DFT results

Task: estimate the r2SCAN result for Be<sub>8</sub>SbTe<sub>7</sub> (Fmm2) (small pair separation).
Answer: d<sub>min</sub>(Sb–Sb) 3.308 Å